According to Boltzmann equation in the hybrid HSE06, MgZnAl4S8 (space group F-43m) (temperature: 300) has a mean phonon thermal conductivity at room temperature from Boltzmann transport with the HSE06 hybrid functional of 10.07 W/mK, a HSE06 Boltzmann-transport lattice thermal conductivity κl along the poorest-conducting direction at room temperature of 10.07 W/mK, a max-to-min anisotropy ratio of the phonon thermal conductivity at room temperature from HSE06 BTE calculations of 1.00, a mean frequency-normalised phonon linewidth at room temperature from HSE06 Boltzmann transport of 1.44 % and a coherence (tunnelling) conductivity normalised to total κL at room temperature (HSE06 + BTE) of 5.36 %.
According to r2SCAN, a (20-1) slab of SiTe2O8 (space group No. 5) (remark: may be polar) has a surface energy γ of 1.29 J/m2.
According to AMSET without the carriers' screening of phonons (r²SCAN's bands fitted to HSE06's, with spin-orbit coupling), ordered SiTe0.5S0.5 (space group No. 9) (temperature: 900, bands: hse06, carriers: holes, doping: 19) has a Seebeck coefficient calculated with AMSET at 900 K and a hole concentration of 10¹⁹ cm⁻³ of 465 μV K⁻¹, an AMSET power factor S²σ at optimal hole doping at 900 K of 12.4 μW/(cm K²), a peak thermoelectric power factor (PF) for holes along the most favorable axis calculated with AMSET at 900 K of 28.7 μW/(cm K²), an AMSET peak σS² along the most favorable axis divided by σS² along the least favorable axis at equal p-type doping and 900 K of 12.4 and a p-type zT_max at 900 K for an assumed κ_lat of 0.74.
According to r2SCAN, Zn2PtO4 (space group Imma) has a net magnetic moment μ of 0.00 μ_B/atom.
According to r²SCAN+rVV10, from the Fermi surface, Au2Zn3 (space group Fdd2) has an average plasma frequency ωp of 6.06 eV.
At the r²SCAN+U level, TlCuF6 (space group R-3) shows a shear modulus of elasticity of 25 GPa and a Young's modulus E of 62 GPa.
According to r2SCAN, PtAlSi (space group F-43m) has a shear modulus of elasticity of 44 GPa and a Young's modulus E of 120 GPa.
According to PBEsol, a (11-28) slab of YNiAs (space group No. 194) (spin polarisation off) has an E_vac − EF of 3.68 eV.
According to rev-vdW-DF2, TlBiO2 (space group P2/c) has a net magnetic moment μ of 0.00 μ_B/atom.
At the Boltzmann equation in PET-MAD, on a structure that the potential relaxed and DFT didn't level, osmium ditelluride (space group No. 162) (temperature: 300) shows an average κL at room temperature (MLIP, BTE) of 7.57 W/mK, a lattice contribution to the thermal conductivity at room temperature, maximum over all directions (Boltzmann transport, machine-learnt potential) of 9.16 W/mK, a κL along the lowest-κ direction at room temperature (MLIP, BTE) of 6.77 W/mK, a ratio of κL along the most conductive direction to that along the least conductive at room temperature (Boltzmann transport, ML interatomic potential) of 1.35, a direction-averaged LTC in the isotopically pure limit at room temperature (MLP-based phonon BTE) of 7.84 W/mK and a phonon ⟨Γ/ω⟩ at room temperature (MLIP, BTE) of 0.49 %.
At the r2SCAN level, LaP5O14 (space group Pmna) shows a net magnetic moment μ of 0.00 μ_B/atom.
At the r²SCAN+rVV10 level, a (001) slab of PdBi2 (space group No. 139) shows a surface energy γ of 0.37 J/m2.
According to r²SCAN+rVV10, a (0001) slab of Tl2SrTe2 (space group No. 164) has a surface energy γ of 0.17 J/m2.
According to Ziman's formula (on r²SCAN's electron-phonon coupling, with PBEsol's spin-orbit correction), KBaCu2Sb2 (space group No. 164) (spin-orbit: if heavy) has a r2SCAN phonon-limited temperature coefficient of resistivity α at room temperature with any correction for spin-orbit coupling of 0.354 % per K.
According to r²SCAN with independent particles and HSE06's gap, where absorption reaches 1 per μm, B3N2 (space group No. 220) (remark: by direct transitions alone, 0.25 eV above the indirect gap) has a photon energy at which the absorption coefficient reaches 1 μm⁻¹ of 2.76 eV.
According to r²SCAN's bands fitted to HSE06's (with spin-orbit coupling), BaCu2SnTe4 (space group No. 152) (temperature: 600, bands: hse06, carriers: electrons, doping: 19) has a SOC-included HSE06 gap of the input bands of 0.74 eV.